Computed values

DFT-r2SCAN gives CoGe (C2/m) a worst-axis resistivity scaling figure of merit ρ0 × λ of 39.9 ×10⁻¹⁶ Ω m².
DFT-r2SCAN predicts that NiZn3 (I4/mmm) has a worst-axis resistivity scaling figure of merit ρ0 × λ of 9.16 ×10⁻¹⁶ Ω m².
DFT-r2SCAN gives Ca2PdPtSn4 (Amm2) a worst-axis resistivity scaling figure of merit ρ0 × λ of 20.8 ×10⁻¹⁶ Ω m².
r2SCAN+rVV10 predicts that Ta2NiS4 (P-3m1) has a worst-axis resistivity scaling figure of merit ρ0 × λ of 561 ×10⁻¹⁶ Ω m².
DFT-r2SCAN predicts that Sc2IrSi (Amm2) has a worst-axis resistivity scaling figure of merit ρ0 × λ of 37.9 ×10⁻¹⁶ Ω m².
r2SCAN+U gives BaTbMn2O6 (Cmmm) a worst-axis resistivity scaling figure of merit ρ0 × λ of 35.0 ×10⁻¹⁶ Ω m² and a transport spin polarization of 100 %.
DFT-r2SCAN predicts that BaSr2Sn6 (P6/mmm) has a worst-axis resistivity scaling figure of merit ρ0 × λ of 31.7 ×10⁻¹⁶ Ω m².
DFT-r2SCAN gives Sc2TiRu2 (Cmmm) a worst-axis resistivity scaling figure of merit ρ0 × λ of 20.6 ×10⁻¹⁶ Ω m².